First-principles data

Ca₂SbTaO₆ [P4/mmm, #123] / MACE-MPA-0 (machine-learned potential) / heat of formation: -2.44 eV per atom
Bi [Im3̄m, #229] / PBE+D3(BJ) / N(E) within ~0.4 eV of E_F: 0.680 states/eV per atom